With LDA, we obtain for a neutral vacancy on the Nb sublattice in tetragonal NbW₂Mo₂ [I4mm, no. 107] (25-atom host supercell, chemical potentials taken from the elemental phases) (remark: doubtful: it includes the strain energy of another functional's geometry) an E_form of 4.91 eV.
With WC, we obtain for a neutral As antisite on the Al site (next to 4 P) in rhombohedral ordered AlP₀.₅As₀.₂₅Sb₀.₂₅ [R3m, no. 160] (32-atom host supercell, chemical potentials taken from the elemental phases) (remark: doubtful: it includes the strain energy of another functional's geometry) an E_form of 2.31 eV.
Calculations on a neutral vacancy on the Ni sublattice (6-fold site) in cubic Ni₃S₄ (trinickel tetrasulfide) [Fd3̄m, no. 227] (in the nickel-rich limit, using a cell of 28 atoms) with GGA-PBEsol yield an E_form of 2.44 eV.
With optB88-vdW, we obtain for a neutral vacancy on the Hf sublattice in trigonal Hf₃SnSe₈ [P3̄m1, no. 164] (36-atom host supercell, chemical potentials taken from the elemental phases) (remark: doubtful: it includes the strain energy of another functional's geometry) an E_form of 7.01 eV.
With GGA-PBEsol, we obtain for a neutral Cu interstitial in GeSi2 [Imm2] (30-atom cell, Ge-rich) (remark: doubtful: it includes the strain energy of another functional's geometry) an E_form of 1.27 eV.
With PET-OMAD-S (machine-learned potential), we obtain for a neutral vacancy on the Ta sublattice in hexagonal ordered Ta₀.₅Nb₀.₅C [P6̄m2, no. 187] (36-atom host supercell, chemical potentials taken from the elemental phases) an E_form of 4.88 eV.
Calculations on a neutral O interstitial in SnGeSi2O8 [Cmm2] (24-atom cell, from the pure elements) with GGA-PBE (remark: doubtful: it includes the strain energy of another functional's geometry) yield an E_form of 3.23 eV.
Calculations on a neutral Ti vacancy (site 1 of 2) in LiTi3S6 [P-3m1] (30-atom cell, from the pure elements) with AM05 (remark: doubtful: it includes the strain energy of another functional's geometry) yield an E_form of 7.57 eV.
Calculations on a neutral vacancy on the Al sublattice in tetragonal InGa₃Al₂P₆ [P4̄m2, no. 115] (24-atom host supercell, chemical potentials taken from the elemental phases) with GGA-PBE (remark: doubtful: it includes the strain energy of another functional's geometry) yield an E_form of 4.66 eV.
Calculations on a neutral vacancy on the Se sublattice (next to 6 Sb) in monoclinic BiSb₃Se₃Te₃ [Cm, no. 8] (30-atom host supercell, chemical potentials taken from the elemental phases) with SevenNet-l3i5+D3(BJ) (machine-learned potential) yield an E_form of 1.57 eV.
With GGA-PBEsol, we obtain for neutral interstitial O in Rh2O3(III)-type indium oxide (in the oxygen-rich limit, using a cell of 40 atoms) an E_form of 1.68 eV.
With MACE-MPA-0+D3(BJ) (machine-learned potential), we obtain for a neutral vacancy on the O sublattice (site 2 of 3) in monoclinic GeSi₂O₆ [C2, no. 5] (36-atom host supercell, chemical potentials taken from the elemental phases) an E_form of 5.99 eV.